First-principles data

[DD-RSH-CAM] rhombohedral perovskite AlLaO3, In at the Al position (In_Al) (remark: r2SCAN misplaces the host's 4f levels; the host's gap may be too wide): transition level above valence band (+1/0) = 0.96 eV, transition level below conduction band (+1/0) = 5.45 eV
[HSE06] beta-Si3N4 [P63/m, #176], Al-C pair (Al_Si–C_N), in its lowest form at each charge (remark: not checked against measurements): transition level above valence band (+1/0) = 0.22 eV, pressure coefficient of the transition level's height above the valence band (+1/0) = -3 meV/GPa, pressure coefficient of the transition level's depth below the conduction band (+1/0) = 17 meV/GPa
[HSE06] cubic CeO2, Er at the Ce position (Er_Ce) (remark: r2SCAN misplaces the host's 4f levels; the host's gap may be too narrow; not checked against measurements): transition level above valence band (+3/+2) = 0.39 eV, transition level below conduction band (+3/+2) = 3.24 eV, transition level above valence band (+2/+1) = 1.05 eV, transition level below conduction band (+2/+1) = 2.58 eV, transition level above valence band (+1/-1) = 1.16 eV, transition level below conduction band (+1/-1) = 2.46 eV
[DD-r²SCAN] baddeleyite-type HfO2, Sr-vacancy pair (Sr_Hf–V_O), on the O site with 3 Hf neighbours at a mean 2.08 Å, net spin 0 μB at charge +2 and 1 μB at charge +1, in a metastable form at charge +1 (remark: one charge is never the lowest (negative U)): transition level above valence band (+2/+1) = 4.26 eV, transition level below conduction band (+2/+1) = 2.32 eV
[DD-r²SCAN] rutile TiO2, Pt at the Ti position (Pt_Ti), net spin 2 μB at charge +2 and 1 μB at charge +1 (remark: the spin is unsure; depends on the cell's size; the host itself traps this carrier about as well): transition level above valence band (+2/+1) = 0.59 eV, transition level below conduction band (+2/+1) = 2.88 eV
[DD-r²SCAN] zinc oxide (ZnO), Cu-In pair (Cu_Zn–In_Zn), in its lowest form at each charge (remark: its two charges lie on unlike sites or axes; not checked against measurements): transition level above valence band (+1/0) = 2.96 eV, pressure coefficient of the transition level's height above the valence band (+1/0) = -2 meV/GPa, pressure coefficient of the transition level's depth below the conduction band (+1/0) = 17 meV/GPa
[HSE06] 2H-WS2, Mn in an interstitial position (Mn_i) (remark: a lower state may be missing; may be too deep; less sure for a partly filled d or f shell; a less sure level; this method missed its lab check): transition level above valence band (+1/0) = 1.59 eV, transition level below conduction band (+1/0) = 0.00 eV
[DD-RSH-CAM + a hydrogenic model with r²SCAN's band mass] galena (PbS) [Fm-3m, #225], H at the S position (H_S) (remark: spin-orbit coupling matters here, and is left out; this method missed its lab check): transition level above valence band (+1/0) = 0.59 eV, transition level below conduction band (+1/0) = 0.00 eV
[r²SCAN+rVV10 + SOC] CO_S in free-standing monolayer 1T-HfS2 (remark: such values missed their lab check): transition level above valence band (-1/-2) = 1.29 eV, transition level below conduction band (-1/-2) = 0.27 eV, transition level relative to the vacuum level (-1/-2) = -5.35 eV
[HISS] A-La2O3, Ni at the La position (Ni_La), net spin 2 μB at charge -1 and 1 μB at charge -2, in a metastable form at charge -2 (remark: it has rearranged away from the named sites; this method missed its lab check): transition level above valence band (-1/-2) = 4.20 eV, transition level below conduction band (-1/-2) = 1.69 eV
[r2SCAN] bixbyite In2O3 [Ia-3], N on O's site, net spin 1 μB at charge 0 and 0 μB at charge -1 (remark: this method missed its lab check): transition level above valence band (0/-1) = 1.28 eV, transition level below conduction band (0/-1) = 0.38 eV
[HISS] monoclinic ZrO2 [P21/c, #14], Sc at the Zr position (Sc_Zr), net spin 1 μB at charge 0 and 0 μB at charge -1 (remark: the same atoms are lower as another defect; the host itself traps this carrier about as well; this method missed its lab check): transition level above valence band (0/-1) = 1.17 eV, transition level below conduction band (0/-1) = 4.97 eV
[r²SCAN with HSE06 band edges] rhombohedral TiBaO3 [R3m, #160], Rh at the Ba position (Rh_Ba) (remark: less sure for a partly filled d or f shell; the host's gap is unsure): transition level above valence band (+3/+2) = 0.64 eV, transition level below conduction band (+3/+2) = 3.32 eV, transition level above valence band (+2/+1) = 1.06 eV, transition level below conduction band (+2/+1) = 2.90 eV
[PBEsol on r²SCAN geometries] added Sb atom in a-SiBCN (8% H), mean over cells' lowest sites (remark: not checked against measurements; the glass is a bond-switching model; the guest binds to a flaw of the glass in some cells; charge or spin leaves the guest in some cells; this method may prefer other sites): transition level above valence band (+3/+1) = 0.57 eV
[HSE06] magnesium zinc selenide (MgZnSe2) [P-4m2, #115], Mo at the Mg position (Mo_Mg), an ordered alloy (remark: less sure for a partly filled d or f shell; the host's gap may be too narrow): transition level above valence band (+2/+1) = 1.05 eV, transition level below conduction band (+2/+1) = 1.90 eV, transition level above valence band (+1/0) = 1.77 eV, transition level below conduction band (+1/0) = 1.17 eV, transition level above valence band (0/-1) = 2.75 eV, transition level below conduction band (0/-1) = 0.19 eV
[DD-RSH-CAM] yttrium aluminum nitride (YAl3N4) [Cm, #8], B in an interstitial position (B_i), an ordered alloy (remark: a lower state may be missing; the guest may have taken a host atom's site; a charge may not be stable; this method missed its lab check): transition level above valence band (+3/+2) = 3.00 eV, transition level below conduction band (+3/+2) = 1.26 eV
[DD-PBE0 on r²SCAN geometries] nickel interstitial in amorphous GeSe, mean over cells' lowest sites (remark: not checked against measurements; a learned potential made the glass; charge or spin leaves the guest in some cells): transition level above valence band (+2/+1) = 0.35 eV, transition level above valence band (+1/0) = 0.49 eV
[DD-RSH-CAM] alpha-GeSe [Pnma, #62], Mn in an interstitial position (Mn_i) (remark: a lower state may be missing; less sure for a partly filled d or f shell; this method missed its lab check): transition level above valence band (+2/0) = 0.79 eV, transition level below conduction band (+2/0) = 0.52 eV
[DD-r²SCAN] cubic Y2O3, F-Si pair (F_O–Si_Y), in its lowest form at each charge (remark: its two charges lie on unlike sites or axes; not checked against measurements): transition level above valence band (+2/0) = 5.12 eV, pressure coefficient of the transition level's height above the valence band (+2/0) = 29 meV/GPa, pressure coefficient of the transition level's depth below the conduction band (+2/0) = 0 meV/GPa
[r²SCAN with HSE06 band edges] c-BN, vanadium at the B position (remark: less sure for a partly filled d or f shell; the host's gap may be too narrow; this method missed its lab check): transition level above valence band (+2/+1) = 0.78 eV, transition level below conduction band (+2/+1) = 5.01 eV, transition level above valence band (+1/0) = 2.25 eV, transition level below conduction band (+1/0) = 3.54 eV, transition level above valence band (0/-1) = 5.60 eV, transition level below conduction band (0/-1) = 0.19 eV
[HISS] α-quartz GeO2, Al at the Ge position (Al_Ge), net spin 1 μB at charge 0 and 0 μB at charge -1 (remark: this method missed its lab check): transition level above valence band (0/-1) = 2.12 eV, transition level below conduction band (0/-1) = 4.79 eV
[HISS] indium gallium zinc oxide (InGaZnO4) [P2/m, #10], Li-Sn pair (Li_Zn–Sn_In), with its cations ordered, on the In site with 6 O neighbours at a mean 2.19 Å, net spin 1 μB at charge +1 and 0 μB at charge 0, in a metastable form at charge +1 (remark: the pair isn't bound at some charges; this method missed its lab check): transition level above valence band (+1/0) = 0.74 eV, transition level below conduction band (+1/0) = 3.30 eV
[HSE06] fluorite CaF2, fluorine divacancy (V_F–V_F), in its lowest form at each charge (remark: a doubtful electronic state; not checked against measurements): transition level above valence band (+1/0) = 7.41 eV, pressure coefficient of the transition level's height above the valence band (+1/0) = 7 meV/GPa, pressure coefficient of the transition level's depth below the conduction band (+1/0) = 69 meV/GPa
[G₀W₀@r²SCAN + r²SCAN relaxation energies] hafnium zirconium oxide (HfZrO4) [P21, #4], Re at the Hf position (Re_Hf), an ordered alloy (remark: spin-orbit coupling matters here, and is left out; less sure for a partly filled d or f shell; the host's gap may be too narrow; not converged with the cell's size; not checked against measurements): transition level above valence band (+3/+2) = 1.57 eV